Calculated properties

Calculations on HfTaPd6 in P63/mmc with MS-B86bl yield an electronic density of states near the Fermi level (within about 0.4 eV) of 0.320 states/eV per atom.
With GGA-PBEsol, we obtain for a neutral Ta-on-Sr antisite (Ta_Sr) (site 1 of 2) in Sr₃TaTi₂O₉ in P-3m1 (periodic cell with 45 atoms) an electronic density of states near the Fermi level (within about 0.4 eV) of 0.256 states/eV per atom.
With HSE, we obtain for N on the O site (N_O) (site 1 of 2) in Nb₄O₅ in P4₂/nmc (10% N-doped) an electronic density of states near the Fermi level (within about 0.4 eV) of 0.242 states/eV per atom.
Calculations on Ge on the Sb site (Ge_Sb) in Ba₆PtSb₂ in P31m (on 1 of 6 sublattice sites) with HSE yield an electronic density of states near the Fermi level (within about 0.4 eV) of 0.680 states/eV per atom.